isolated slab with 8 metal-atom layers built from bulk P21/c HfO₂ in the (1̄01) orientation, with 3 NH3 taken up on each face per 35 Å² cell; r²SCAN+rVV10 (remark: not checked against measurements; some molecules are loosely bound and turn easily; sensitive to the arrangement of H); mean bond length of NH2 bound to 2 cations (at the face with the higher vacuum level): 2.29 Å; mean Bader charge of NH2 bound to 2 cations (at the face with the higher vacuum level): -0.62 e; mean Bader charge of NH3 bound to no cations (at the face with the higher vacuum level): 0.01 e; mean bond length of NH3 bound to 1 cation (at the face with the higher vacuum level): 2.32 Å; mean Bader charge of NH3 bound to 1 cation (at the face with the higher vacuum level): 0.04 e; mean bond length of O bound to 3 cations (at the face with the higher vacuum level): 2.09 Å